DFT results

Compound & System & Theory & Remark & Result \\
\hline
Si(100)-(2×1), with one F on each dimer atom & etch step (*Si)2CF2 + HF(g) → (*Si)CHF2 + *SiF (HF breaking the C-Si back bond; once the site has reacted with 1 F2; C in place of the reacting Si atom), 1.18 nm² cell & r2SCAN+rVV10 & not checked against measurements & binding energy of the reactant to the surface (negative if bound) -0.35 eV; ΔE$_{rxn}$ from isolated reactants to product -1.24 eV \\
strained Si$_{0.75}$Ge$_{0.25}$(001)-(2×1):H, lattice-matched in plane to Si (strain −1.0%) & reaction SiCl2(g) + H* → SiHCl2* (insertion in a surface bond) at a surface Si atom, periodic surface cell, 2.36 nm² & r2SCAN+rVV10 & not checked against measurements; one random arrangement of the alloy & binding energy before reaction (negative if bound) -0.64 eV; energy of reaction, from isolated reactants to product -2.02 eV \\
hydroxylated (101) surface of α-cristobalite SiO$_2$, 4.9 OH nm⁻², all single silanols & reaction O-H* + SiH4 → O-SiH3* + H2 (first ligand exchange), periodic surface cell, 1.63 nm² & r2SCAN+rVV10 & not checked against measurements & binding energy before reaction (negative if bound) -0.22 eV; reaction energy ΔE, separated reactants → separated products -0.89 eV; reaction energy to the adsorbed product state, referenced to the separated reactants, before desorption -0.94 eV; energy required to desorb the gaseous product 0.05 eV \\
β-Si3N4(0001) with 6.0 NH2 and 6.0 NH per nm² & reaction N-H* + SiH2I2 → N-SiHI2* + H2 (first ligand exchange), 1.50 nm² cell & HSE06-D3(BJ)//r2SCAN+rVV10 with a CCSD(T) cluster correction & not checked against measurements & initial-state adsorption energy ΔE$_{ads}$ (negative if energetically favourable) -0.76 eV; overall reaction energy ΔE (isolated reactants → isolated products) -1.25 eV; ΔE$_{rxn}$ from separated reactants to products still adsorbed on the surface -1.31 eV; ΔE$_{des}$ (gaseous product) 0.06 eV \\
ZnF$_2$ (110) surface & ligand transfer F* + TiCl4 → Cl* + TiFCl3, which hands Cl to a top Zn atom (originally bonded to 5 F), 1.65 nm^2 surface supercell & r2SCAN+rVV10 & not checked against measurements & initial-state adsorption energy E$_{ads}$ (negative values indicate binding) -1.55 eV; overall reaction energy, separated reactants to separated products -0.41 eV; reaction energy to the adsorbed products, referenced to the separated reactants, excluding desorption -1.02 eV; E$_{des}$(product) 0.61 eV \\
monoclinic HfO$_2$($\bar{1}$11) ALD starting surface with 2.3 terminal hydroxyls and 2.3 bridging hydroxyls (OH) per nm² & reaction O-HfCl3* + H2O → O-HfCl2(OH)* + HCl (co-reactant's ligand exchange; following O-H* + HfCl4 → O-HfCl3* + HCl; the grafted Hf is bonded to two O and one OH of the surface), periodic surface cell, 1.31 nm² & rev-vdW-DF2//r2SCAN+rVV10 & not checked against measurements & binding energy before reaction (negative if bound) -1.28 eV; reaction energy ΔE, separated reactants → separated products -0.14 eV \\
bare GaN(10$\bar{1}$0) slab with one Sc replacing the nearest like top-layer atom that is not bonded to the active site & reaction NH3(g) → NH2* + H* (dissociative adsorption; NH2 goes to the Ga atom and H to the N atom) at two bonded surface atoms (bare Ga and bare N), periodic surface cell, 1.32 nm² & ωB97M-V//r2SCAN+rVV10 & not checked against measurements; the adsorbed state is at another site & binding energy before reaction (negative if bound) -1.57 eV \\
fluorinated monoclinic ZrO2(-111), with 18.0 F per nm² & etch step *ZrF4 + HCl(g) → *ZrF4-Cl + H (on 1 O) (HCl splitting its H-Cl bond), at a site with one Zr that starts bonded to O at 1.97, O at 1.99, O at 2.24, F at 2.02, F at 2.07, F at 2.16 and F at 2.36 Å, 1.33 nm² cell & HSE06-D3(BJ)//r2SCAN+rVV10 & not checked against measurements; the surface is metastable, as it has a lower form & binding energy of the reactant to the surface (negative if bound) -0.45 eV \\
bare GaN(11$\bar{2}$0) surface & reaction NH3(g) → NH2* + H* (dissociative adsorption; NH2 goes to the Ga atom and H to the N atom) at two bonded surface atoms (bare Ga and bare N), periodic surface cell, 1.14 nm² & HSE06-D3(BJ)//r2SCAN+rVV10 & not checked against measurements & binding energy before reaction (negative if bound) -1.75 eV; energy of reaction, from isolated reactants to product -1.39 eV \\
amorphous InGaZnO$_4$ (bare surface) & etch step SF4(g) → F (on 1 Ga) + SF3 (on 1 O) (SF4 breaking its S-F bond), supercell cross-section 1.16 nm² & RPBE//r2SCAN+rVV10 & not checked against measurements; one patch of a glass that a learned potential made & binding energy of the reactant to the surface (negative if bound) 0.06 eV; ΔE$_{rxn}$ from isolated reactants to product -0.77 eV \\
H-passivated Ge(001)-(2×1) & reaction SiH4(g) + H* → SiH3* + H2(g) (exchange with a surface group; the molecule's Si atom gives one of its own H atoms to the leaving group, and takes the surface's) at a surface Ge atom, periodic surface cell, 2.56 nm² & ωB97M-V//r2SCAN+rVV10 & not checked against measurements & binding energy before reaction (negative if bound) -0.28 eV; reaction energy ΔE, separated reactants → separated products -0.24 eV; reaction energy to the adsorbed product state, referenced to the separated reactants, before desorption -0.28 eV; energy required to desorb the gaseous product 0.05 eV \\
hydroxylated (010) surface of β-Ga$_2$O$_3$ with terminal and bridging OH densities of 5.8 and 5.8 nm⁻², respectively & reaction O-H* + SnBr4 → O-SnBr3* + HBr (first ligand exchange), periodic surface cell, 1.37 nm² & r2SCAN+rVV10 & not checked against measurements & binding energy before reaction (negative if bound) -1.71 eV; reaction energy ΔE, separated reactants → separated products -0.03 eV; E$_{rxn}$ at the most stable site found (separated products vs. separated reactants) -0.95 eV; reaction energy to the adsorbed product state, referenced to the separated reactants, before desorption -0.49 eV; energy required to desorb the gaseous product 0.46 eV \\
otherwise H-covered 4H-SiC(000-1) with bilayer steps & reaction SiH3CH3(g) → SiH2CH3* + H* (dissociative adsorption; SiH2CH3 goes to the C atom and H to the Si atom) at an atom of a step's edge and the lower terrace's nearest (bare Si and bare C), 2.62 nm² cell & RPBE//r2SCAN+rVV10 & not checked against measurements & binding energy before reaction (negative if bound) 0.06 eV; energy of reaction, from isolated reactants to product -1.53 eV; reaction energy relative to the separated reactants, product at the best site found -2.62 eV \\
otherwise clean (110)-oriented GaAs surface & reaction H2(g) + CH3* → H* + CH4(g) (exchange with a surface group; the molecule's H atom bonds to the surface group's C atom, and the rest of the molecule stays on the surface) at a surface Ga atom, H on an adjacent As, 1.35 nm² surface cell & r2SCAN+rVV10 & not checked against measurements & binding energy before reaction (negative if bound) -0.08 eV; reaction energy ΔE, separated reactants → separated products -0.02 eV; reaction energy to the adsorbed product state, referenced to the separated reactants, before desorption -0.24 eV; energy required to desorb the gaseous product 0.21 eV \\
AlN(10$\bar{1}$0) with adsorbed NH$_2$ (one per top Al) and H (one per top N) & reaction N-H* + Hf(NMe2)4 → N-Hf(NMe2)3* + HNMe2 (first ligand exchange), periodic surface cell, 0.93 nm² & RPBE//r2SCAN+rVV10 & not checked against measurements & binding energy before reaction (negative if bound) 1.23 eV; reaction energy ΔE, separated reactants → separated products 0.73 eV; E$_{rxn}$ at the most stable site found (separated products vs. separated reactants) 0.56 eV; reaction energy to the adsorbed product state, referenced to the separated reactants, before desorption 1.49 eV; energy required to desorb the gaseous product -0.76 eV \\
H-passivated Si(001)-(2×1) & reaction GeH4(g) + H* → GeH3* + H2(g) (exchange with a surface group; the molecule's Ge atom gives one of its own H atoms to the leaving group, and takes the surface's) at a surface Ge atom next to Si, periodic surface cell, 2.36 nm² & ωB97M-V//r2SCAN+rVV10 with a CCSD(T) cluster correction & not checked against measurements & binding energy before reaction (negative if bound) -0.26 eV; reaction energy ΔE, separated reactants → separated products -0.44 eV; reaction energy to the adsorbed product state, referenced to the separated reactants, before desorption -0.47 eV; energy required to desorb the gaseous product 0.03 eV \\
β-ZrF$_4$ ($\bar{1}$11) facet & ligand transfer F* + BCl3 → Cl* + BFCl2, which hands Cl to a top Zr atom (originally bonded to 6 F), 1.80 nm^2 surface supercell & ωB97M-V//r2SCAN+rVV10 & not checked against measurements & initial-state adsorption energy E$_{ads}$ (negative values indicate binding) -0.54 eV; overall reaction energy, separated reactants to separated products -0.32 eV; reaction energy to the adsorbed products, referenced to the separated reactants, excluding desorption -0.76 eV; E$_{des}$(product) 0.44 eV \\